Computed values

Task: estimate the LDA result for Pt2CdGa [P4/mmm].
Answer: calculated energy band gap 0.00 eV

Task: estimate the PBEsol+DMFT result for Mn5HgS2Te4 [P3m1] (on the lattice of Cd5HgS2Te4).
Answer: calculated energy band gap 1.02 eV

Q: What does PBEsol give for Mn8BC3 [P422]?
A: The density of states within about 0.4 eV of the Fermi energy is 1.106 states/eV per atom, the modulus of rigidity (Hill average) is 108.2 GPa, the Hill Young's modulus EH is 295.0 GPa, the ω_max(Γ) of the simulation cell is 611.3 cm^-1, the ν_VRH is 0.363 and the vL (polycrystal) is 7.875 km/s.

Task: estimate the LDA result for Ba2RuGaO6 [Fm-3m] (remark: not the ground state; doubtful: it includes the strain energy of another functional's geometry).
Answer: E_form -2.32 eV per atom

Q: What does PBEsol give for ScBiS2 [C2/c] (-1.6% uniaxial strain along [010])?
A: The distance from Bi to its farthest first-shell neighbor is 2.756 Å and the average transverse strain is 0.417 %.

Q: What does HSE06 give for TiTaWCu [F-43m]?
A: The average volume per atom is 15.6 Å^3/atom.

Q: What does r2SCAN give for gamma-TiCu [P4/nmm] (+3% biaxial strain in the (110) plane, other dimensions held)?
A: The density of states within about 0.2 eV of the Fermi energy is 0.613 states/eV per atom, the average vF is 3.767 10⁵ m/s, the total energy per atom referenced to zero strain is 25.13 meV atom⁻¹ and the half-trace of the in-plane stress tensor (compression negative) is 8.781 GPa.

Q: What does PET-OMAD-S (machine-learned potential) give for ZrRuSi [Pnma]?
A: The K0 is 176 GPa.

Q: What does PET-OMat-S (machine-learned potential) give for Ti4CdC2P [P-6m2]?
A: The c44 is 55.94 GPa, the ν_VRH is 0.272, the vL (polycrystal) is 6.498 km/s, the transverse sound velocity vt of the polycrystalline aggregate is 3.637 km/s and the θD from elastic constants is 501.1 K.

Task: estimate the r2SCAN result for KSrI3 [Cmcm] (at 4 GPa).
Answer: distance from Sr to its farthest first-shell neighbor 3.181 Å and relative change in volume ΔV/V0 -15.81 %

Task: estimate the r2SCAN result for Na2CaO2 [P-3m1].
Answer: average volume per atom 13.6 Å^3/atom

Task: estimate the r2SCAN result for Rh2ZnGe [P4/mmm].
Answer: density of states within about 0.2 eV of the Fermi energy 0.363 states/eV per atom and average vF 4.738 10⁵ m/s

Q: What does rev-vdW-DF2 give for PdNb2S4Se2 [C2/m]?
A: The average volume per atom is 20.2 Å^3/atom.

Q: What does r2SCAN+SOC give for Lu2SiS [R-3m]?
A: The E_form is -1.49 eV per atom.

Q: What does PBEsol give for Zr2SiP3 [P-4m2]?
A: The E_form is -1.03 eV per atom.

Q: What does PBEsol give for Cd2C3 [C2/m]?
A: The E_form is 0.92 eV per atom.

Task: estimate the PBEsol result for In3PAsSb [Imm2].
Answer: E_form -0.13 eV per atom

Task: estimate the r2SCAN result for SrIn2SnO6 [R3] (on the lattice of CaIn2SnO6) (remark: without LO-TO splitting).
Answer: ω_max(Γ) 682 cm^-1

Task: estimate the r2SCAN result for SrMg6Y [P4/mmm].
Answer: average volume per atom 27.7 Å^3/atom

Task: estimate the PBEsol result for CoPdNi4 [P3m1] (+2.4% uniaxial strain along [11-20]).
Answer: calculated energy band gap 0.00 eV

Task: estimate the HSE06 result for K2TiTeO6 [Fm-3m].
Answer: strong-absorption onset (α = 10 μm⁻¹) 4.457 eV, 589 nm reflectivity 12.36 %, index of refraction n for 589 nm light 2.084, extinction coefficient at 589 nm 0.000, index of refraction n for 193 nm light 1.497 and extinction coefficient at 193 nm 0.811

Task: estimate the LAK result for Ba2Ni3 [P-3m1] (remark: doubtful: it includes the strain energy of another functional's geometry).
Answer: E_form 0.08 eV per atom

Task: estimate the PBEsol result for MgIn3 [Pm-3m].
Answer: average volume per atom 23.8 Å^3/atom

Task: estimate the vdW-DF-cx result for CaCuIn2 [Cmcm].
Answer: density of states within about 0.2 eV of the Fermi energy 0.300 states/eV per atom